Within r2SCAN+rVV10, triclinic Er₆PtCl₁₀ (space group P1̄) (remark: 4f moments left out) is found to have a magnetic moment of 0.00 Bohr magnetons per atom.
Zn7In5N8 (space group P3m1) was studied in r2SCAN, where its ΔHf equals -0.01 eV per atom.
Within an optimally tuned hybrid (PBE-based, with a spin-orbit correction), pyrochlore Y₂Hf₂O₇ is found to have a computed difference between the minimum direct gap and the fundamental gap with the optimally tuned hybrid functional of 0.00 eV.
tetragonal Cs₂CdSnO₄ (space group I4̄) was studied in r2SCAN, where its magnetic moment equals 0.00 Bohr magnetons per atom.
Pb3Ta2S4 (space group R-3m) was studied in vdW-DF3-opt2, where its crystal density equals 9.02 g/cm3, its signed distance to the hull of all other phases (positive above) equals 24 meV per atom and its electronic density of states at the Fermi level N(EF) equals 0.35 per eV per atom.
a (001)-oriented orthorhombic CaTa₂O₄ surface (space group Pbcm) was studied in r2SCAN (remark: may be polar), where its surface energy equals 1.83 J/m^2.
a (105)-oriented tetragonal SrRh₂As₂ surface (space group I4/mmm) was studied in r2SCAN, where its surface energy equals 0.71 J/m^2.
Within r2SCAN, orthorhombic Co₃OsIr₂ (space group Amm2) is found to have a magnetic moment of 0.88 Bohr magnetons per atom.
Within derived from HSE06, and from the study of a defect (r2SCAN, against HSE06's band edges, with one trapped carrier's self-interaction removed), beryllium on the aluminum site in rhombohedral Al₆TeO₁₂ (space group R3̄) is found to have a distance from the dopant's acceptor transition level to the nearer of the VBM and CBM of 1.98 eV.
The (112) surface of CsScReIr4Ge2 (space group P4/mmm) was studied in r2SCAN, where its surface energy equals 1.25 J/m^2.
W5GeB2 (space group I4/mcm) was studied in r2SCAN, where its crystal density equals 16.31 g/cm3, its cohesive energy per atom equals 7.14 eV per atom and its electronic density of states at the Fermi level N(EF) equals 0.545 per eV per atom.
orthorhombic CsMo₃₀Sb₁₂P₂₄ (space group Pmm2) was studied in r2SCAN+rVV10, where its crystal density equals 6.76 g/cm3, its signed distance to the hull of all other phases (positive above) equals 49 meV per atom, its cohesive energy per atom equals 4.97 eV per atom and its electronic density of states at the Fermi level N(EF) equals 0.51 per eV per atom.
Within r2SCAN, Zr3AuGa (space group P42nm) is found to have a volume of 20.3 Å3/atom.
A neutral vacancy on the nitrogen sublattice in orthorhombic LaYN₂ (space group Pna2₁) (N-rich) was studied in r2SCAN, where its formation energy equals 3.83 eV.
Within r2SCAN, the (11-20) surface of Co5Ge (space group P-3m1) is found to have a work function φ of 4.80 eV.
hexagonal La₂CuGa₃ (space group P6/mmm) was studied in r2SCAN, where its bulk modulus equals 71 GPa.
Within r2SCAN, rhombohedral RbCu₂Ga₃O₆ (space group R3̄m) is found to have a magnetic moment of 0.00 Bohr magnetons per atom.
Within r2SCAN+rVV10, monoclinic SrPbSnTeSe₂ (space group Cm) (without spin polarization) is found to have a computed minimum direct energy gap of 0.84 eV.
Within r2SCAN+rVV10, tetragonal Ga₄AlN₅ (space group P4̄m2) is found to have a bulk modulus of 203 GPa.
Within r2SCAN, cubic MoNi₂₀Zn₂B₆ (space group F4̄3m) is found to have a bulk modulus of 245 GPa.
Within r2SCAN+rVV10, cubic PtPbBi (space group F4̄3m) is found to have a computed energy band gap of 0.00 eV.
Within r2SCAN, a (0001)-oriented trigonal K₇AgV₈Te₈O₄₈ surface (space group P3̄) (remark: may be polar) is found to have a surface energy of 0.74 J/m^2.
Within r2SCAN, Al12O17 (space group R3m) is found to have a volume of 10.7 Å3/atom.
Cs6Mg5RuBr18 (space group P-31m) was studied in HSE06, where its computed band gap including spin-orbit coupling equals 3.33 eV.
Within r2SCAN+rVV10, monoclinic W₉Se₆S₁₁ (space group C2/m) is found to have a volume of 19.4 Å3/atom.
Within r2SCAN+rVV10, against HSE06's band edges, hydrogen in an interstitial position in monoclinic Mo₂SiSe₄S₂ (space group Pc) is found to have a formation energy of H_i⁺ at the VBM of 1.23 eV.
Within r2SCAN+rVV10, hexagonal BaAgC₈ (space group P6mm) is found to have a volume of 15.3 Å3/atom.
Ti6AgHg (space group Pm-3) was studied in r2SCAN+rVV10, where its rigidity modulus equals 69 GPa and its Young's modulus equals 176 GPa.
Within r2SCAN, a (100)-oriented monoclinic CoPt₂O surface (space group C2/m) is found to have a surface energy of 1.04 J/m^2.
orthorhombic AuAl (space group Pnma) was studied in LDA, where its bulk modulus equals 124 GPa.
Within r2SCAN, tetragonal CaYPt₂Sb₂ (space group P4̄m2) is found to have a crystal density of 8.78 g/cm3, a cohesive energy per atom of 4.94 eV per atom and an electronic density of states at the Fermi level N(EF) of 0.47 per eV per atom.
W2SeS3 (space group P63/mmc) was studied in r2SCAN, where its crystal density equals 7.59 g/cm3, its signed distance to the hull of all other phases (positive above) equals 1 meV per atom and its cohesive energy per atom equals 5.39 eV per atom.